Computed values

Ga2Ru3Mn4 (P-1) by DFT (r2SCAN) => energy of the cheapest swap of two unlike atoms 0.25 eV